First-principles data

Calculations on a shorted metal-ferroelectric-metal structure of Pca2_1 Hf$_{0.5}$Zr$_{0.5}$O$_{2}$(001) with W(110) as top and bottom electrodes (thickness 8 cation layers, ordered alloy, bcc-W strained to the film's in-plane lattice, single domain, abrupt interfaces, cubic fluorite as the polarization reference, top interface enriched by 1/2 F per outermost cation, polarization pointing down) with LDA on r2SCAN+rVV10 geometries (remark: not checked against measurements) yield a normal component of the electric field within the film (negative if directed against the polarisation) of 3.4 MV/cm.